First-principles data

1. Al(001)/P4mm-BaTiO₃(001)/Al(001) junction in short circuit, 17 cation planes thick, ending in BaO, fcc Al strained to fit the film, started as one domain, polarity named as it started, planes counted from the interface that the polarization points away from: r2SCAN+rVV10 (remark: not checked against measurements; the film split into two opposed domains, so its polarization and field are only means; an electrode reconstructed) out-of-plane polar displacement of cations relative to anions in cation layer 13 -0.09 angstrom, out-of-plane polar displacement of cations relative to anions in cation layer 14 -0.15 angstrom, out-of-plane polar displacement of cations relative to anions in cation layer 15 -0.16 angstrom, out-of-plane polar displacement of cations relative to anions in cation layer 16 -0.20 angstrom, out-of-plane polar displacement of cations relative to anions in cation layer 17 -0.53 angstrom